| crystal | space group | functional | bulk modulus [GPa] |
|---|---|---|---|
| monoclinic ordered Cs0.25Na0.25K0.5I | No. 10 | HISS | 12 |